Calculated properties

Within r2SCAN, from the Fermi surface, LuNi [Pm-3m] is found to have a mean plasma frequency of 6.64 eV.
trigonal Fe2Co [No. 164] was studied in r2SCAN, from the Fermi surface, where its mean plasma frequency equals 6.02 eV.
Within r2SCAN, from the Fermi surface, tetragonal Mo3Si4 [No. 139] is found to have a mean plasma frequency of 2.34 eV.
tetragonal Cs2AuH2 [No. 139] was studied in r2SCAN+rVV10, from the Fermi surface, where its mean plasma frequency equals 1.84 eV.
MnNi2 [I41/amd] was studied in r2SCAN, from the Fermi surface, where its mean plasma frequency equals 5.14 eV.
orthorhombic TaRuSi [No. 62] was studied in r2SCAN, from the Fermi surface, where its mean plasma frequency equals 3.15 eV.
Within r2SCAN, from the Fermi surface, cubic FeRuIrGe [No. 216] is found to have a mean plasma frequency of 4.14 eV.
monoclinic Sc2Ir3Al9 [No. 15] was studied in r2SCAN, from the Fermi surface, where its mean plasma frequency equals 3.32 eV.